Simulation summary

When a free-standing 2.04 nm diameter [010] nanowire of NiSi [Pnma] (92 atoms per repeat, as Ni46Si46) is calculated with RPBE on rescaled r²SCAN geometries, the density of states at the Fermi level is 0.459 states/(eV atom).

When the band of the rock of CH3 bonded to N (mixed with the umbrella of CH3 bonded to Si; the highest in wavenumber of 4 such; one mode per cell) at the reacting site before the step O-H* + O-SiMe2(NMe2)* → (O)2SiMe2* + HNMe2 (earlier: SiMe2(NMe2)2 binds at O-H and loses NMe2 as HNMe2) on OH-terminated amorphous InGaZnO4 (6.9 OH nm⁻²) (1.2 nm² surface cell) is calculated with r²SCAN+rVV10 (remark: such values missed their lab check in r2SCAN+rVV10; one small patch, and a learned potential made the glass), the harmonic wavenumber is 1274 cm-1.

When Al at the coincidence interface of W(001) with TiN(001) (substituting on the most open W site, one solute atom per 0.80 nm², matched at 8:9 surface cells, rotated by 45°, TiN strained by -0.2% and -0.2%) is calculated with r²SCAN (remark: not checked against measurements; an idealized interface, with no sites tried inside the TiN), the segregation energy from a substitutional site in bulk W (negative if bound) is 0.10 eV.

We ran r²SCAN ΔSCF on antimony substituting for silicon neighboring boron substituting for germanium in zinc-blende Si0.5Ge0.5 (an ordered alloy, charge 0, atom: B with 3 Si at 2.08 Å and 1 Sb at 2.33 Å, part of the defect) (remark: such values missed their lab check, which had only other elements; one k-point can split like atoms by about 0.3 eV) and found that its core-level B 1s binding-energy shift (relative to B on Ge's site at charge -1) is 0.62 eV, its initial-state part of the B 1s shift (relative to B on Ge's site at charge -1) is 0.68 eV and its final-state (screening) part of the B 1s shift (relative to B on Ge's site at charge -1) is -0.06 eV.

When a surface Si atom (bonded to 3 N and H; 0.4 Å below the adsorbate-free surface's top heavy atom) beside reacted SiHMe3 (split into C2H7Si (on N and Si) and CH3 (on Si)) on bare (0001)-oriented β-Si3N4 surface (areal coverage of 0.67 per square nanometer) is calculated with r²SCAN on r²SCAN+rVV10 geometries (remark: the surface is metastable, as it has a lower form; other products may be lower), the Bader charge of Si (ground state) is 2.96 e and the Bader charge of Si (with the core hole, counting its charge) is 2.74 e.

We ran r²SCAN on the substitutional Ti-P pair (both on Ru sites) in Ru [P6_3/mmc, no. 194] (96-site cell, d_pair = 2.78 Å, site-to-site distance 2.71 Å, 4 host neighbors in common) and found that its change in the relaxation volume on pairing is 0.1 Å³, its largest displacement of a host atom is 0.05 Å, its Bader charge of Ti is 1.42 e, its shortest Ti-Ru distance is 2.64 Å, its displacement of Ti off the lattice site is 0.05 Å and its Bader charge of P is -0.43 e.

When a single vacancy neighboring substitutional antimony in Si (minimum-energy configuration at every charge state) is calculated with DD-r²SCAN (remark: the spin is unsure), the transition level above valence band (+1/0) is 0.16 eV, the pressure coefficient of the transition level's height above the valence band (+1/0) is -13 meV/GPa and the pressure coefficient of the transition level's depth below the conduction band (+1/0) is -4 meV/GPa.

We ran PBEsol on r²SCAN geometries on V on Pt's site at the coherent twin boundary on (111) in Pt [Fm-3m] (remark: not checked against measurements; the reference site may not be converged; this method finds another magnetic state) and found that its segregation energy (on the site nearest the fault plane, negative if bound) is -0.018 eV and its segregation energy (on the lowest site near the fault, negative if bound) is -0.031 eV.

When a hydrogen interstitial defect neighboring a zinc vacancy defect in ZnO (overall spin moment 1 μB when the defect charge is 0, 0 μB when it is -1) is calculated with DD-r²SCAN (remark: such values missed their lab check), the vertical emission energy if radiative (electron capture at charge 0) is 1.19 eV, the vertical photoionization energy (electron release from charge -1) is 2.90 eV, the vertical emission energy if radiative (hole capture at charge -1) is 0.45 eV and the vertical photoionization energy (hole release from charge 0) is 2.16 eV.

We ran binary-encounter-Bethe (BEB) theory on G0W0 levels//ωB97X-D3(BJ) on gaseous BH2(NEt2) (name: (diethylamino)borane) (remark: this method missed its lab check) and found that its peak total electron-impact ionization cross section is 16.5 Å².

We ran GGA-PBEsol on the band of the bend of OH bonded to Zn (one mode per cell) at the reacting site before the step Zn-O-H* + HfCl4 → Zn-O-HfCl3* + HCl (earlier: ZnMe2 binds at O-H and loses Me as CH4, then H2O replaces the grafted group's Me with OH, releasing CH4) on hydroxylated α-cristobalite SiO2(101) (single silanols, 4.9 OH/nm²) (1.6 nm² surface cell) (remark: not checked against measurements) and found that its infrared intensity (per cell, field normal to the surface) is 14 km/mol.

When interstitial manganese (Mn_{i}) diffusion in baddeleyite (ZrO2) (path: the lowest for long-range travel along one line, charge +2) is calculated with GGA-PBEsol (remark: a change of spin could lower the barrier; a rival form or path lies close; the supercell may bias an open shell's anisotropy; not checked against measurements), the slope of the migration barrier with tensile biaxial strain in the (001) plane is -45 meV/% and the slope of the migration barrier with tensile strain under uniaxial stress along [100] is 19 meV/%.

When the reaction SiH2Cl2(g) → SiH2Cl* + Cl* (dissociative adsorption; SiH2Cl goes to the N atom and Cl to the Al atom) at two bonded surface atoms (bare Al and bare N) on clean AlN(10-10) (1.23 nm² cell) is calculated with r²SCAN+rVV10, the zero-point correction to the adsorption energy before reaction is 0.05 eV.

When interstitial Ti near the interface of SiO2 on Si(001) (model 2) (1.0 Å into the Si from interface 1, bonded to 3 O + 1 Si at charge +2, bonded to 3 O + 1 Si at charge -1) is calculated with HSE (remark: one site in one model; this method missed its lab check), the isotropic Ti-47 hyperfine coupling of the atom with the most spin (charge state +1) is 11.9 MHz.

When an Al vacancy near the interface of pseudomorphic Al0.25Ga0.75N on GaN(0001) (1.0 Å deep in Al0.25Ga0.75N, from interface 2 (N-polar (000-1) GaN against Al0.25Ga0.75N), 4-fold N coordinated) is calculated with HSE (remark: one site in one model; the defect moves or rebonds away from this site; this method missed its lab check), the transition level above valence band of GaN (+4/+3) is 0.03 eV, the transition level below conduction band of GaN (+4/+3) is 3.18 eV, the transition level above valence band of Al0.25Ga0.75N (+4/+3) is 0.25 eV, the transition level below conduction band of Al0.25Ga0.75N (+4/+3) is 3.46 eV, the transition level above valence band of GaN (+3/0) is 0.85 eV and the transition level below conduction band of GaN (+3/0) is 2.36 eV.

We ran r²SCAN-D4//ωB97X-D3(BJ) on the gas-phase silylation Co(acac)2 + SiHCl3 → Co(SiCl3)(acac) + Hacac (Hacac: acetylacetone (enol), acac: acetylacetonate) (remark: not checked against measurements; the saddle lies below the separated products) and found that its activation enthalpy at 298 K (from separated reactants, quartet path) is 107.0 kJ/mol.

When La on Hf's site next to Mg on Hf's site in HfO2 [Pca21] (charge 0, spin 1/2, about C1 symmetry, nucleus: O with 3 Hf at 2.05 to 2.24 Å, 2.48 Å from the atom with the most spin) is calculated with HSE (remark: the electron may be partly the host's own), the principal ¹⁷O hyperfine value (smallest in size) is -3.73 MHz, the principal ¹⁷O hyperfine value (middle in size) is -4.14 MHz, the principal ¹⁷O hyperfine value (largest in size) is -63.1 MHz and the core-polarization part of the isotropic ¹⁷O hyperfine coupling is 16.7 MHz.

We ran r²SCAN with HSE06 band edges on a tungsten interstitial defect in MgAl2O4 spinel (dopant-favourable growth limit, μ_W − μ_W(elemental) = 0 eV) (remark: a lower state may be missing; not checked against measurements) and found that its formation energy with Fermi level at valence band top (charge +2) is 1.79 eV, its formation energy with Fermi level at valence band top (charge +1) is 7.16 eV, its formation energy with Fermi level at valence band top (charge 0) is 12.88 eV, its formation energy with Fermi level at valence band top (charge -1) is 19.32 eV, its formation energy with Fermi level at valence band top (charge -2) is 26.18 eV and its formation energy with Fermi level at valence band top (charge -3) is 33.37 eV.

When a near-interfacial germanium vacancy in a SiO2/Si0.75Ge0.25 heterostructure ((110) orientation, Si0.75Ge0.25 strained to match Si) (in the Si0.75Ge0.25, 2.9 Å away from interface 1, site bonded to 1 germanium and 3 silicon atoms) is calculated with r²SCAN (remark: one site in one model; not converged with the cell's size; the same calculation in HSE06 missed its lab check), the transition level above valence band of Si0.75Ge0.25 (0/-1) is 0.29 eV.

When Cu substituting for Ru at the coincidence interface of RuAl(110) with Ta-terminated WC-type TaN(0001) (one solute atom per 1.51 nm², matched at 6:10 surface cells, rotated by 24.7°, TaN strained by 1.6% and -0.5%) is calculated with r²SCAN (remark: not checked against measurements; an idealized interface, with no sites tried inside the TaN; its electronic state is unsure; the host has moments that may be an artifact; the conductor would break within itself first), the free-surface segregation energy from a substitutional site in bulk RuAl (negative if bound) (solute on the RuAl fracture surface) is -0.53 eV.

When phosphorus substituting for silicon neighboring fluorine substituting for oxygen in HfSiO4 [I4_1/amd, no. 141] (charge 0, atom: Hf with 7 O at 2.10 to 2.26 Å and 1 F at 2.20 Å, 2.2 Å from the defect) is calculated with PBEsol ΔSCF on r²SCAN geometries (remark: such values missed their lab check, which had only other elements; the frozen core may make Hf's shifts 10 to 20% too large), the core-level Hf 4f binding-energy shift (relative to the perfect crystal) is 0.10 eV.

We ran r²SCAN on BP (F-43m) with Be replacing 1.56% of the B atoms (6.7×10²⁰ cm⁻³) (periodically doped with neutral impurities, r2SCAN cell parameters from before doping, excluding SOC) (remark: not checked against measurements) and found that its Fermi level below the valence band edge (undoped host with as many holes in rigid bands) is 0.229 eV and its density of states at the Fermi level (undoped host with as many holes in rigid bands) is 4.5e+21 per eV per cm³.

When Al(CH3)2Cl adsorbed on Al/Sc-terminated Al3Sc(111) precovered with 2.5 acac per nm² (2.03 nm² cell, acac: acetylacetonate) is calculated with RPBE//rev-vdW-DF2 (remark: the same calculation in rev-vdW-DF2 missed its lab check on clean surfaces), the adsorption energy (negative if bound) is -0.81 eV.

We ran PBEsol ΔSCF on r²SCAN+rVV10 geometries on a surface Ti atom (bonded to 8 Si, and to Al of the adsorbate; level with the adsorbate-free surface's top heavy atom) beside reacted AlHMe2 (split into C2H6Al (on Si and Ti) and H (on Si and Ti)) on bare C54-TiSi2(001) (coverage 0.64 per nm²) (remark: its lab check passed, but had no case like this; the thin slab distorts; the surface is metastable, as it has a lower form; other products may be lower) and found that its core-level Ti 2p3/2 binding-energy shift (relative to the substrate's own line) is 0.56 eV.

When the aqueous conversion of [Cu(NO3)(OH)(H2O)4] (octahedral, doublet, ligand bound by 1 O) to [Cu(NO3)(OH)(H2O)3] (square pyramidal, doublet, ligand bound by 1 O) (balanced by liquid water; ligand, in any protonation state: nitrate) is calculated with r²SCAN-D4/SMD//B3LYP-D4 with no outer waters (remark: not checked against measurements), the standard Gibbs energy change at 25 °C is -8.5 kJ/mol.

When a nitrogen interstitial defect neighboring titanium substituting for silicon in 4H-SiC [P6_3mc, no. 186] (minimum-energy configuration at every charge state) is calculated with HSE (remark: a charge isn't stable at this strain; not checked against measurements), the change in formation energy at -2% biaxial strain in the (001) plane (charge 0) is 1074 meV.

When bismuth substituting for aluminum in α-Al2O3 (+2 charge state, excluding phonon scattering by free carriers, isotropic average) is calculated with HSE06 (partly with r²SCAN force constants) + T-matrix and Boltzmann transport (remark: the same calculation in r2SCAN missed its lab check on dopants that give free carriers; the defect's scattering is probably a little low; may not be converged in the phonon mesh), the lattice thermal conductivity at 300 K (1e17 defects/cm³) is 37.3 W/(m K), the lattice thermal conductivity at 300 K (1e18 defects/cm³) is 36.9 W/(m K), the lattice thermal conductivity at 300 K (1e19 defects/cm³) is 34.0 W/(m K), the lattice thermal conductivity at 300 K (1e20 defects/cm³) is 23.7 W/(m K) and the lattice thermal conductivity at 300 K (1e21 defects/cm³) is 9.43 W/(m K).

When a Zn atom (bonded to 4 O; 3.77 Å from the defect) at an O vacancy holding two H (charge +2; as one H on metal and a hydroxyl; the missing O was bonded to 4 Zn; nearest metals Zn at 1.9 Å, Zn at 1.9 Å, Zn at 2.1 Å, Zn at 3.2 Å and Zn at 3.4 Å) in a-In-Zn-O (cation ratio In:Zn = 1:3) is calculated with HSE06 on r²SCAN geometries (remark: such values missed their lab check; a learned potential made the glass; the sign means little, as η is near 1), the quadrupole coupling C_Q of ⁶⁷Zn is -10.5 MHz.

When solid Zr2(C7H17N2O)2(OEt)6 (C7H17N2O has SMILES CN(C)CC([O-])CN(C)C) (P-1 molecular crystal, 2 f.u. per primitive unit cell, hypothetical packing using the Ti analogue as template, disorder reduced to one ordered configuration) is calculated with rev-vdW-DF2, the mean Zr-O bond length is 2.071 Å, the mean Zr-N bond length is 2.554 Å, the mean bridged Zr-Zr distance is 3.573 Å, the shortest intermolecular O-H contact is 2.35 Å, the shortest intermolecular C-H contact is 2.67 Å and the shortest intermolecular H-H contact is 2.20 Å.

When Si–N bond cleavage by aqueous HF2⁻ in the silicon nitride cluster model SiF3-N(SiH3)2 (etchant 1 mol dm⁻³, 1 additional explicit solvent water, associative mechanism) is calculated with ωB97M-V/C-PCM//B3LYP-D4 (remark: this method missed its lab check; the change with temperature is unreliable; with so few waters the barrier may be far off; ωB97M-V's Si-N barriers are far below those from measured etch rates), the log10 of the Eyring rate per bond in s⁻¹ (80 °C, 1 mol/L of etchant) is 5.7.

When the aqueous cleavage of the Sn-N bond of SnF3-NHSn(OH)3 (a cluster model of the oxidised surface of a nitride of Sn) by H2O2 (keeping its O-O bond) (3 further explicit waters, etchant at 1 mol/L, a path on which the metal first binds the new group) is calculated with r²SCAN-D4/SMD//B3LYP-D4 (remark: this method missed its lab check; the metal has fewer neighbors than in many solids, so may react far more easily than its film; the metal may hold too few waters; ωB97M-V's barriers on metals are below measured ones; forms with a further bridge, which can be much lower, were left out), the Gibbs energy barrier at 25 °C (largest rise from the reactants or any minimum reached first) is 82.6 kJ/mol and the log10 of the Eyring rate per bond in s⁻¹ (25 °C, 1 mol/L of etchant) is -1.7.

When gaseous Mo(acac)3 (name: tris(acetylacetonato)molybdenum) is calculated with binary-encounter-Bethe (BEB) theory on Hartree-Fock orbitals with an ωB97M-V threshold (remark: not checked against measurements), the total electron-impact ionization cross section at 8 eV is 0.438 Å², the total electron-impact ionization cross section at 10 eV is 1.33 Å², the total electron-impact ionization cross section at 12 eV is 2.78 Å², the total electron-impact ionization cross section at 15 eV is 5.86 Å², the total electron-impact ionization cross section at 20 eV is 14.7 Å² and the total electron-impact ionization cross section at 30 eV is 29.3 Å².